crystal	space group	system	theory	result
TaPtS2Se2	P3m1	Nb_Ta, 1 in 4	r2SCAN+rVV10	a 3.529 angstrom; length of lattice vector c 11.65 angstrom; average of the 6 shortest interatomic distances from the doping site 2.566 angstrom; change in average atomic volume 0.000 %
Sc4TiIn5	P4/mmm	(110) surface, 4.4 Å film	HISS	calculated electronic band gap 0.00 eV
Au5In2	C2/c	-	r2SCAN meta-GGA	density of states N(E) averaged over approximately E_F ± 0.4 eV 0.267 states/eV per atom
SrPdPb3	Fmm2	-	rMS-RPBEl	density of states N(E) averaged over approximately E_F ± 0.4 eV 0.376 states/eV per atom